Simulation summary

| Formula | Case | Functional | Remark | Result |
|---|---|---|---|---|
| a-SiO2 surface at a coverage of 4.1 OH/nm² | band of the antisymmetric Si-Cl stretch of Cl bonded to Si (one mode per cell) at the reacting site after the step O-H* + SiHCl3 → O-SiHCl2* + HCl, 1.5 nm² per periodic cell | r²SCAN+rVV10 | one small patch, and a learned potential made the glass; the product may have lower forms | average interatomic distance in the bonds that stretch 2.037 angstrom; Cartesian force constant of the bonded pair projected onto the bond axis 15.4 eV/Å² |
| otherwise H-covered Si(110) | band of the Si-H stretch of SiH bonded to three Si (2 modes per cell) at the reacting site before the step AsH3(g) → AsH2* + H* (at two bonded surface atoms (bare Si and bare Si)), 1.3 nm² cell | DFT (PBEsol) | - | average interatomic distance in the bonds that stretch 1.509 angstrom |